Within DFT-r2SCAN, a Mg_In center in zinc blende InAs (F-43m) (defect charge of -1) (remark: the host's gap nearly or wholly closes in this functional) is found to have a stretching force constant between Mg and As (the 4 nearest As) of 4.0 eV/Å².